DFT results

- a-InGaZnO (In:Ga:Zn = 2:1:3), Zn atom (bonded to 5 O; to 4 O without the defect; 3.70 Å from the defect) at an O vacancy (charge 0; the missing O was bonded to 1 In and 2 Zn; nearest metals In at 1.2 Å, Zn at 2.3 Å, Zn at 2.4 Å, In at 3.0 Å and Zn at 3.1 Å): DFT-r2SCAN (remark: such values missed their lab check; a learned potential made the glass; includes a lasting rearrangement of the glass; the sign means little, as η is near 1) ⁶⁷Zn NMR quadrupolar coupling parameter C_Q -25.5 MHz, electric-field-gradient (EFG) asymmetry η 0.93
- gaseous ZrCpF3: PBE0-D3(BJ) d_min(Zr-C), central atom to ligand 2.516 Å, d_max(Zr-C), center to ligand 2.521 Å, interatomic distance between the central zirconium atom and the fluorine atom of the ligand 1.910 Å, intrinsic atomic orbital charge on the central Zr 1.81 e, Bader partial charge on the Zr centre 2.60 e
- 4H-SiC in P63mc, Cu on Si's site, 4H polytype, hexagonal (h) Si site, neutral, 3 unpaired electrons, 1e20 defects/cm³, averaged over directions: PBEsol (partly with r2SCAN force constants) + T-matrix and Boltzmann transport (remark: the same calculation in r2SCAN missed its lab check; leaves out scattering by the defect's spin or reorientation; from a small supercell, whose images affect the defect strongly) lattice thermal conductivity (T = 300 K, boundary mean free path Λb = 20 nm) 24.3 W/mK, lattice thermal conductivity (T = 300 K, boundary mean free path Λb = 100 nm) 50.9 W/mK, lattice thermal conductivity (T = 300 K, boundary mean free path Λb = 1000 nm) 90.2 W/mK
- gas-phase dissociative ionization e⁻ + HfCl3(StBu) → HfCl2(StBu) + Cl⁺ + 2 e⁻: ωB97M-V//ωB97X-D3(BJ) (remark: not checked against measurements) thermodynamic threshold (T = 0 K) 18.30 eV
- gaseous fluoromethane (CH3F), C atom (bonded to 3 H and F), single molecule in vacuum: r2SCAN on r2SCAN+rVV10 geometries Bader charge on C in the ground state 0.55 e, final-state partial charge on C from Bader analysis, including the charge of the core hole -0.44 e
- gaseous SnEt, name: ethyltin: B2GP-PLYP-D3(BJ)//ωB97X-D3(BJ) (remark: not checked against measurements) ionisation energy (vertical) 6.67 eV, adiabatic ionization potential 6.65 eV, vertical electron affinity (VEA) 0.85 eV, adiabatic electron affinity (AEA) 0.89 eV, first VDE of the corresponding monoanion 0.91 eV
- gas-phase ion-pair formation e⁻ + GaBr3(OMe2) → GaBr2(OMe2)⁺ + Br⁻ + e⁻: r2SCAN-D4//ωB97X-D3(BJ) (remark: not checked against measurements) thermodynamic threshold (T = 0 K) 6.97 eV
- dissociation of adsorbed MoO₂Br₂ into adsorbed MoO₂Br and Br on Br-precovered Mo(110) (3.6 Br atoms per nm²), cell cross-section 1.12 nm^2: harmonic transition-state theory on r2SCAN+rVV10//rev-vdW-DF2 (remark: the same calculation in rev-vdW-DF2 missed its lab check on clean surfaces' barriers; the layer rearranges into a higher form than its reference, and a lower one may exist; it may split as it lands; the saddle has no imaginary mode on a rigid slab; may be too fast, as any rise to the separated fragments isn't counted) log₁₀ of the forward rate constant kf (s⁻¹) at 200 °C 7.1, log₁₀ of the forward rate constant kf (s⁻¹) at 300 °C 8.0, log₁₀ of the forward rate constant kf (s⁻¹) at 400 °C 8.7
- the aqueous conversion of [Cu(C5H7NO4)(H2O)]⁻ (distorted T-shaped, singlet, ligand bound by 1 amine N and 1 carboxyl O) to [Cu(C5H7NO4)(H2O)2]⁻ (T-shaped, singlet, ligand bound by 1 amine N), balanced by liquid water; ligand, in any protonation state: L-glutamate: LC-ωPBE-D3(BJ)/SMD//B3LYP-D4 with no outer waters (remark: not checked against measurements) standard Gibbs energy change at 25 °C 12.7 kJ/mol
- a-InGaZnO (In:Ga:Zn = 4:1:1), In atom (bonded to 6 O at 2.06 to 2.52 Å), melt-quench model no. 2, without defects: DFT-r2SCAN (remark: such values missed their lab check, which had only other elements; a learned potential made the glass; the sign means little, as η is near 1) quadrupole coupling constant C_Q of ¹¹⁵In 314 MHz, electric-field-gradient (EFG) asymmetry η 0.90
- gas-phase dissociation InMeCl2 → InMeCl + Cl: ωB97M-V//ωB97X-D3(BJ) (remark: not checked against measurements) bond dissociation energy (BDE) at 0 K 3.97 eV
- reaction Ru(C2H5)Cp(CO)2* + O* → Ru(C2H4)Cp(CO)2* + OH* on Ru(0001) precovered with 5.0 O per nm², cell cross-section 1.59 nm^2: harmonic transition-state theory on RPBE//rev-vdW-DF2 (remark: may be too fast, as any rise to the separated fragments isn't counted) log₁₀(k1/s⁻¹), forward step, per site with θ = 1 for each adsorbed reactant, T = 200 °C -7.9, log₁₀(k1/s⁻¹), forward step, per site with θ = 1 for each adsorbed reactant, T = 300 °C -4.4, log₁₀(k1/s⁻¹), forward step, per site with θ = 1 for each adsorbed reactant, T = 400 °C -2.0
- nucleophilic cleavage of the Si–Cl bond in Si(SiH₃)₃–Cl (a cluster model for Si following a halogen etch) by the F⁻ anion in aqueous media, 3 additional explicit water molecules, 1 M etchant, associative mechanism: DLPNO-CCSD(T)/CBS//B3LYP-D4 plus ωB97M-V/SMD solvation (remark: this method missed its lab check) relative Gibbs energy of the pre-reactive complex (25 °C, separated reactants as zero) 37.7 kJ/mol, Gibbs free energy of the intermediate (adduct) relative to the separated reactants at 25 °C -16.0 kJ/mol, relative Gibbs energy of the post-reaction complex (25 °C, separated reactants as zero) -29.2 kJ/mol
- gas-phase reaction CH3CH2CH2N(CH3)CH3 → HN(CH3)2 + CH3CHCH2: ωB97M-V//PBE0-D3(BJ) (remark: not checked against measurements) reaction enthalpy at 298 K 75.9 kJ/mol
- Li₂CuAs in P6₃/mmc, No. 194, r2SCAN lattice parameters and atomic positions: DFT-HSE06 average carrier speed at the Fermi level 4.75 ×10⁵ m/s
- GaN, (V_Ga + Ge_Ga) complex, energetically preferred configuration in each charge state: DD-r2SCAN (remark: not checked against measurements) minimum eigenvalue of the elastic dipole tensor P(q = -2), electron chemical potential at the VBM (positive for a defect that expands the host) 0.9 eV, intermediate principal component of the defect elastic dipole in charge state -2, Fermi energy at the valence-band maximum, positive for a defect that expands the host 1.4 eV, highest principal component of the elastic dipole tensor, P_max (charge state -2, Fermi level at the valence band maximum, positive for expansion of the host) 5.4 eV
- amorphous oxide of In and Ga in the atomic ratio 1:1, In atom (bonded to 5 O; to 6 O without the defect; 3.92 Å from the defect) at an O vacancy (charge +2; the missing O was bonded to 1 In and 2 Ga; nearest metals In at 2.1 Å, Ga at 2.2 Å, Ga at 2.3 Å, Ga at 2.7 Å and Ga at 3.2 Å): DFT-r2SCAN (remark: such values missed their lab check, which had only other elements; a learned potential made the glass; includes a lasting rearrangement of the glass) quadrupole coupling constant C_Q of ¹¹⁵In -210 MHz, electric-field-gradient (EFG) asymmetry η 0.68
- pseudomorphic Ge on Si(001), mean line of the regular Si atoms inside the Si in a stack: PBEsol ΔSCF on HSE06 geometries (remark: one small model of the interface) Si 2p BE (vs. Ge VBM, calibrated to one measured peak) 100.46 eV
- a-InGaZnO₄ at a low density of 4.75 g/cm³, O atom (bonded to 4 Zn; 3.72 Å from the defect) at an O vacancy holding one H (charge +1; as H on metal; the missing O was bonded to 1 In and 3 Zn; nearest metals Zn at 1.9 Å, In at 1.9 Å, Zn at 2.0 Å, Zn at 3.1 Å and Zn at 3.2 Å): HSE06 on r2SCAN geometries (remark: such values missed their lab check; a learned potential made the glass) C_Q (e²qQ/h) of ¹⁷O -2.83 MHz
- H/Si(001)-(2×1) (fully covered apart from the reacting sites), band of the antisymmetric deformation of GeH3 bonded to Si (4 modes per cell) at the reacting site after the step Ge2H6(g) → GeH3* + GeH3* (at the two atoms of one dimer (bare Si and bare Si)), supercell cross-section 2.4 nm²: rev-vdW-DF2 (remark: not checked against measurements; the product may have lower forms) IR intensity per cell with the field normal to the surface 3.4 km/mol
- a-InGaZnO (In:Ga:Zn = 1:3:6), O atom (bonded to 2 Ga and 1 Zn; 3.08 Å from the defect) at an O vacancy holding one H (charge +1; as H on metal; the missing O was bonded to 1 Ga and 3 Zn; nearest metals Ga at 1.7 Å, Zn at 2.1 Å, Zn at 2.4 Å, Zn at 2.8 Å and Zn at 3.3 Å): DFT-r2SCAN (remark: not checked against measurements; a learned potential made the glass; without the cell's charged background, about 0.2 eV higher per unit of positive charge; with the core hole its sign may differ) initial-state O 1s core-level shift (CLS) from the mean O binding energy in the defect-free film 0.14 eV, change in the atom's initial-state O 1s binding energy on introducing the defect 0.13 eV
- amorphous HfO₂ surface bearing 6.7 OH groups per nm², tricarbonyl(trimethylenemethane)ruthenium adsorbed on a full inhibitor layer of 3-hexyne (bound by hexyne + H* → C6H11*; 2.5 per nm²), in-plane cell area 1.19 nm², pressure of the gas 10 Pa: transition-state theory on r2SCAN+rVV10 (remark: not checked against measurements; one patch of a glass that a learned potential made; with estimated vibrations) log10(equilibrium coverage) of the molecularly adsorbed species at 250 °C, as a fraction of sites and with reactions neglected -8.5
- CH₂NH₂_ads → CH₂NH_ads + H_ads on silicon-terminated tetragonal MoSi₂(112): harmonic transition-state theory on RPBE//rev-vdW-DF2 (remark: the surface itself rearranges) log₁₀ of the forward rate constant kf (s⁻¹) at 200 °C 0.9, log₁₀ of the forward rate constant kf (s⁻¹) at 300 °C 3.0, log₁₀ of the forward rate constant kf (s⁻¹) at 400 °C 4.4, log10 of the reverse rate constant in s⁻¹ at 300 °C, per site at unit coverages 0.4
- β-Si₃N₄, (Hᵢ + B_Si) complex, total magnetic moment 0 μB for q = 0 and 1 μB for q = -1, metastable configuration at q = 0: DFT-r2SCAN (remark: a lower electronic state was found; one charge is never the lowest (negative U); such values missed their lab check) Franck–Condon energy EFC in final charge state 0, from the ground-state geometry of initial charge state -1 4.22 eV